DFT results

monoclinic Co5Ir(001) surface in C2/m, monoclinic, terminated by a half layer of Ir over Co by DFT (r2SCAN) => half the trace of the surface stress tensor (tensile positive) 2.9 N/m
orthorhombic EuAuIn4(112) surface in Cmcm, orthorhombic, terminated by In over Au by DFT (r2SCAN) => half the trace of the surface stress tensor (tensile positive) 1.1 N/m
orthorhombic Ba3Al2Sn2(011) surface in Immm, orthorhombic, terminated by a half layer of Ba over Ba and Sn by DFT (r2SCAN) => half the trace of the surface stress tensor (tensile positive) 0.5 N/m
HgGaSbTe in R3m, (11-20) surface, ending in HgGaSbTe over HgGaSbTe by r2SCAN+rVV10 => half the trace of the surface stress tensor (tensile positive) 0.6 N/m
monoclinic Li4SeO5(001) surface in C2/c, monoclinic, terminated by Li over O and Li by DFT (r2SCAN) => half the trace of the surface stress tensor (tensile positive) 0.1 N/m
Ni3Sn4 in R-3m, (10-11) surface, ending in Sn over Sn and Ni by DFT (r2SCAN) => half the trace of the surface stress tensor (tensile positive) 0.6 N/m
Ru3Sn7 in Im-3m, (100) surface, ending in half a plane of Sn over RuSn4 by DFT (r2SCAN) => half the trace of the surface stress tensor (tensile positive) -0.9 N/m
Hf3CN2 in Immm, (001) surface, ending in HfN over HfC by DFT (r2SCAN) => half the trace of the surface stress tensor (tensile positive) 1.7 N/m
rock-salt zirconium monoarsenide(110) surface, terminated by ZrAs over ZrAs by DFT (r2SCAN) => half the trace of the surface stress tensor (tensile positive) 1.8 N/m
tetragonal Zr4GaSi(100) surface in I422, tetragonal, terminated by a half layer of GaSi over 2 Zr by DFT (r2SCAN) => half the trace of the surface stress tensor (tensile positive) 2.2 N/m
hexagonal SrAu5(11-21) surface in P6/mmm, hexagonal, terminated by a half layer of Au over SrAu4 by DFT (r2SCAN) => half the trace of the surface stress tensor (tensile positive) 1.4 N/m
monoclinic Ti3Se4(20-1) surface in C2/m, monoclinic, terminated by Se over Se and Ti by DFT (r2SCAN) => half the trace of the surface stress tensor (tensile positive) 0.8 N/m
monoclinic Pb3SI3Br(10-1) surface in P21/m, monoclinic, terminated by I (out of PbIBr) over PbBr (out of PbIBr) and Pb by r2SCAN+rVV10 => half the trace of the surface stress tensor (tensile positive) 0.0 N/m
bonshtedtite (sodium iron carbonophosphate), (100)-oriented surface, terminated by O over O and NaFeO2 by r2SCAN+U => half the trace of the surface stress tensor (tensile positive) 0.1 N/m
monoclinic Sr2TiMoO6(100) surface in C2/m, monoclinic, terminated by 2 O over Sr2TiMoO2 by r2SCAN+U => half the trace of the surface stress tensor (tensile positive) 0.2 N/m
orthorhombic Bi3GaO6(130) surface in Cmc21, orthorhombic, terminated by O over Bi2O by DFT (r2SCAN) => half the trace of the surface stress tensor (tensile positive) 0.3 N/m
orthorhombic MnFe4Si3(010) surface in Amm2, orthorhombic, terminated by 2 Si over 2 Fe by DFT (r2SCAN) => half the trace of the surface stress tensor (tensile positive) 2.6 N/m
monoclinic TiNb5C4(20-1) surface in C2/m, monoclinic, terminated by 1.5 Nb (out of 2 Nb) over 2 C by DFT (r2SCAN) => half the trace of the surface stress tensor (tensile positive) 2.5 N/m
SrRh2B2N in I4/mmm, (101) surface, ending in half a plane of Sr over Rh by DFT (r2SCAN) => half the trace of the surface stress tensor (tensile positive) 2.2 N/m
Ti6O in P-31m, (10-10) surface, ending in 2 Ti over Ti2O by DFT (r2SCAN) => half the trace of the surface stress tensor (tensile positive) 2.7 N/m
trigonal Ca3Mg2Cu2Sb4(0001) surface in P-3m1, trigonal, terminated by Mg over Sb by r2SCAN+rVV10 => half the trace of the surface stress tensor (tensile positive) 0.1 N/m
orthorhombic SmPdAl(001) surface in Pnma, orthorhombic, terminated by Sm over Pd by DFT (r2SCAN) => half the trace of the surface stress tensor (tensile positive) 2.5 N/m
Cs2KVF6 in R-3m, (10-11) surface, ending in half a plane of K over Cs by r2SCAN+U => half the trace of the surface stress tensor (tensile positive) 0.2 N/m
cubic cesium tin(IV) iodide(110) surface in Fm-3m, cubic, terminated by a half layer of I over Cs2SnI2 by r2SCAN+rVV10 => half the trace of the surface stress tensor (tensile positive) 0.0 N/m